{"formula": "gaseous RhCp(NMe3)⁻", "case": "doublet, anion of: (cyclopentadienyl)(trimethylamine)rhodium", "xc": "PBE0-D3(BJ)//ωB97X-D3(BJ)", "remark": "a ground state's spin is unsure; the ion is at best metastable", "E_el(quartet) − E_el(doublet) [eV]": 0.24}
{"formula": "W single atom + V_S(top) in free-standing 1H-TaS₂ monolayer", "xc": "r2SCAN+rVV10 on rev-vdW-DF2 geometries", "remark": "not checked against measurements; from below, a trap on the path costs more to leave; noisy, as this method makes the sheet falsely magnetic", "crossing barrier from the upper face to the lower face, with the landed adatom as initial state [eV]": 2.00, "out-of-plane diffusion barrier across the sheet from the bottom side, from the landing site [eV]": 1.72}
{"formula": "MoOBr₃(a) → MoBr₃(a) + O(a) on the Si-terminated (110) face of Mo₃Si", "xc": "RPBE//rev-vdW-DF2", "forward barrier E_a,fwd, referenced to the adsorbed reactant [eV]": 0.73}
{"formula": "α-cristobalite SiO₂(101) surface with a single-silanol density of 4.9 nm⁻²", "case": "reaction Sn-O-H* + Hf(NMe2)4 → Sn-O-Hf(NMe2)3* + HNMe2 (next cycle's ligand exchange; following O-H* + SnCl4 → O-SnCl3* + HCl and then O-SnCl3* + H2O → O-SnCl2(OH)* + HCl and then O-SnCl2(OH)* + H2O → O-SnCl(OH)2* + HCl and then O-SnCl(OH)2* + H2O → O-Sn(OH)3* + HCl; the grafted Sn is bonded to one O and one OH of the surface), periodic surface cell, 1.63 nm²", "xc": "RPBE//r2SCAN+rVV10", "remark": "r2SCAN+rVV10 missed its lab check on barriers; a lower path may exist; other bonds change too", "surface reaction barrier from the adsorbed reactant, E_act [eV]": 0.20, "saddle-point energy relative to the separated reactants [eV]": -0.11, "reverse activation energy from the adsorbed products [eV]": 0.85, "ΔE‡_overall, largest rise from any state to a subsequent one, desorption step included [eV]": 0.48}